When the aqueous half-reaction [CrO3Cl]⁻ + 2 H2O + 3 H⁺ + 3 e⁻ ⇌ [CrCl(OH)3(H2O)2]⁻ is calculated with PBE0-D3(BJ)/SMD//B3LYP-D4 with no outer waters (remark: the same calculation in ωB97M-V/SMD missed its lab check; the method's mean absolute error on like measurements is 0.38 V), the standard reduction potential vs SHE is 0.98 V.
When the breaking of the Ge-Si bond in a cluster model of SiGe, GeH(SiH3)(OH)-SiH3, on reaction with F⁻ in the aqueous phase (3 further explicit waters, etchant at 1 mol/L, direct path with no adduct) is calculated with LC-ωPBE-D3(BJ)/SMD//B3LYP-D4 (remark: this method missed its lab check; ωB97M-V's barriers for Ge and SiGe are far above those from measured etch rates), the Gibbs energy barrier at 25 °C (largest rise from the reactants or any minimum reached first) is 155.9 kJ/mol and the log10 of the Eyring rate per bond in s⁻¹ (25 °C, 1 mol/L of etchant) is -14.5.
When interstitial Al in wurtzite GaN in P63mc is calculated with r2SCAN with HSE06 band edges (remark: a lower state may be missing; an unsure finite-size correction; the host's gap may be too narrow), the transition level above valence band (+3/+1) is 2.38 eV and the transition level below conduction band (+3/+1) is 0.84 eV.
When polar orthorhombic (Pca21) ZrO2 with Sc on 6.25% of the cation sites and compensating vacancies on 1.56% of the O sites (clamped to the polar phase's (111) plane at +1% biaxial strain, in its own lowest orientation, one quasi-random Zr30Sc2O63 cell) is calculated with r²SCAN (remark: not checked against measurements), the theoretical band gap (counting any defect levels) is 3.9 eV.
We ran HISS on an O vacancy in amorphous InGaZnO4 of low density (4.75 g/cm³) (168-atom sample no. 8) (remark: a learned potential made the glass; not checked against measurements; corrected for the glass's own relaxation) and found that its transition level below conduction band (+2/0, between each charge's most stable site) is 0.49 eV.
We ran r2SCAN+rVV10 on the ligand transfer F* + BCl3 → Cl* + BFCl2, which hands Cl to a top Zr atom (originally bonded to 6 F) on beta-ZrF4 (-111) (1.80 nm² cell) and found that its zero-point correction to the activation barrier (from the adsorbed state) is -0.01 eV, its zero-point correction to the transition-state energy (relative to the separated reactants) is 0.01 eV, its zero-point correction to the adsorption energy before reaction is 0.02 eV and its zero-point correction to the reaction energy (from the separated reactants to the separated products) is 0.02 eV.
We ran ωB97M-V/SMD//B3LYP-D4 on the intermediate in the aqueous oxidation of the Ge-Ge bond of GeHF2-GeH3 (a cluster model of germanium) by HO2⁻ (3 further explicit waters, etchant at 1 mol/L, multistep oxidation; at this point: adduct) and found that its Ge-Ge Wiberg bond order (bond to the leaving group) is 0.94, its intrinsic atomic orbital charge on the central Ge is 1.05 e, its intrinsic atomic orbital charge on the leaving Ge is 0.28 e and its Ge-O Wiberg bond order (new bond) is 0.63.
When CH3N(CH)NH2 adsorbed on the Co (0001) facet is calculated with r2SCAN+rVV10//rev-vdW-DF2 (remark: the same calculation in rev-vdW-DF2 missed its lab check), the formation energy (against CH4(g), NH3(g) and H2(g)) is 3.29 eV.